DFT results

According to r2SCAN+U, NiF3 [R-3] has a magnetic energy difference ΔE = E_other − E_FM (lowest-energy other order) of 9 meV per magnetic atom.

At the r2SCAN meta-GGA level, NaMn3O6H2 [C2/m] shows a magnetic energy difference ΔE = E_other − E_FM (lowest-energy other order) of -62.9 meV per magnetic atom.

At the r2SCAN meta-GGA level, Co2BiTe [P-6m2] shows a magnetic energy difference ΔE = E_other − E_FM (lowest-energy other order) of 102 meV per magnetic atom.

At the r2SCAN+U level, Mg3CoO4 [Pm-3m] shows a magnetic energy difference ΔE = E_other − E_FM (lowest-energy other order) of -93 meV per magnetic atom.

According to r2SCAN+U, CuMnF4 [C2/m] (remark: the magnetic order is undecided) has a magnetic energy difference ΔE = E_other − E_FM (lowest-energy other order) of -28 meV per magnetic atom.

At the r2SCAN+U level, SrMn(PO4)2 [C2/c] (remark: the magnetic order is undecided) shows a magnetic energy difference ΔE = E_other − E_FM (lowest-energy other order) of -1 meV per magnetic atom.

At the r2SCAN meta-GGA level, LiFeAs [P-62m] shows a magnetic energy difference ΔE = E_other − E_FM (lowest-energy other order) of -223 meV per magnetic atom.

At the r2SCAN meta-GGA level, CsFe2(PO4)2 [I-4] shows a magnetic energy difference ΔE = E_other − E_FM (lowest-energy other order) of -8.5 meV per magnetic atom.

At the r2SCAN meta-GGA level, Ca3Gd2Nb5N10 [R-3m] (remark: the magnetic order is undecided) shows a magnetic energy difference ΔE = E_other − E_FM (lowest-energy other order) of 0.0 meV per magnetic atom.

At the r2SCAN meta-GGA level, CuRhO(AsO4) [C2/c] shows a magnetic energy difference ΔE = E_other − E_FM (lowest-energy other order) of -8 meV per magnetic atom.

According to r2SCAN meta-GGA, Mn2CoGe2 [Pmma] has a magnetic energy difference ΔE = E_other − E_FM (lowest-energy other order) of 48 meV per magnetic atom.

At the r2SCAN+U level, CrF2 [Cmce] shows a magnetic energy difference ΔE = E_other − E_FM (lowest-energy other order) of -107.6 meV per magnetic atom.

At the r2SCAN meta-GGA level, Ca2Fe3O8 [P-1] shows a magnetic energy difference ΔE = E_other − E_FM (lowest-energy other order) of -165 meV per magnetic atom.

According to r2SCAN+U+rVV10, HfMoI2Br5 [Pc] has a magnetic energy difference ΔE = E_other − E_FM (lowest-energy other order) of -118 meV per magnetic atom.

According to r2SCAN+U, MnSnO4 [P2/c] has a magnetic energy difference ΔE = E_other − E_FM (lowest-energy other order) of -2 meV per magnetic atom.

At the r2SCAN meta-GGA level, Mn3Ni8Cu2Ga3 [P4/mmm] shows a magnetic energy difference ΔE = E_other − E_FM (lowest-energy other order) of 49 meV per magnetic atom.

According to r2SCAN+rVV10, CuCl4 [P2_1/c] (remark: the magnetic order is undecided) has a magnetic energy difference ΔE = E_other − E_FM (lowest-energy other order) of 0.0 meV per magnetic atom.

According to r2SCAN+rVV10, KCu3O4 [P4/mmm] has a magnetic energy difference ΔE = E_other − E_FM (lowest-energy other order) of -98 meV per magnetic atom.

According to r2SCAN+rVV10, LiMn2Br2Cl4 [P1] has a magnetic energy difference ΔE = E_other − E_FM (lowest-energy other order) of 4 meV per magnetic atom.

According to r2SCAN meta-GGA, KCoO3 [Pm-3m] has a magnetic energy difference ΔE = E_other − E_FM (lowest-energy other order) of 213 meV per magnetic atom.

According to r2SCAN meta-GGA, BaCoN [P63/mmc] has a magnetic energy difference ΔE = E_other − E_FM (lowest-energy other order) of -336 meV per magnetic atom.

At the r2SCAN meta-GGA level, SrCrHO2 [Ama2] shows a magnetic energy difference ΔE = E_other − E_FM (lowest-energy other order) of -231.9 meV per magnetic atom.

According to r2SCAN+U+rVV10, Rb2LiFeCl6 [P4/mbm] has a magnetic energy difference ΔE = E_other − E_FM (lowest-energy other order) of -119 meV per magnetic atom.

At the r2SCAN+rVV10 level, Tl2Cu3Pd2PtO8 [C2/c] shows a magnetic energy difference ΔE = E_other − E_FM (lowest-energy other order) of -36 meV per magnetic atom.

At the r2SCAN meta-GGA level, Ba2PdTeO6 [Fm-3m] shows a magnetic energy difference ΔE = E_other − E_FM (lowest-energy other order) of -152.8 meV per magnetic atom.

At the r2SCAN+U level, NiMnAl2O6 [R3] shows a magnetic energy difference ΔE = E_other − E_FM (lowest-energy other order) of -48 meV per magnetic atom.

According to r2SCAN+U, Cs3NiO2(O2)2 [P-1] has a magnetic energy difference ΔE = E_other − E_FM (lowest-energy other order) of 8 meV per magnetic atom.

According to r2SCAN+U, NiTiO2F2 [I4_1md] has a magnetic energy difference ΔE = E_other − E_FM (lowest-energy other order) of -4 meV per magnetic atom.

At the r2SCAN meta-GGA level, Mg3V2O5 [C2/m] shows a magnetic energy difference ΔE = E_other − E_FM (lowest-energy other order) of -300 meV per magnetic atom.

At the r2SCAN+U level, TcO2 [Pbcn] shows a magnetic energy difference ΔE = E_other − E_FM (lowest-energy other order) of -62.1 meV per magnetic atom.

At the r2SCAN meta-GGA level, Zn2Ni3Co2Se7 [C2] shows a magnetic energy difference ΔE = E_other − E_FM (lowest-energy other order) of -139 meV per magnetic atom.

At the r2SCAN+U level, MnBO3 [R-3] shows a magnetic energy difference ΔE = E_other − E_FM (lowest-energy other order) of 18 meV per magnetic atom.